compound; system; functional; remark; electron affinity (from the bulk band edge, mean of both faces) [eV]
freestanding HfO2 membrane with (-101) faces and 8 cation layers, derived from the monoclinic P21/c polymorph; F substituted for O at 2 F per O, 2 O replaced per 35 Å² on each face; r2SCAN+rVV10; "not checked against measurements; the k-mesh can miss a band edge"; 4.71